DFT results

At the r2SCAN level, fcc Rh Σ3(112)[1-10] symmetrical tilt grain boundary with Hf solute (1 solute atom per 0.71 nm²) (remark: not checked against measurements) shows a surface segregation energy from a substitutional site in bulk Rh, solute at its most stable site on either fracture surface (negative if bound) of -0.31 eV.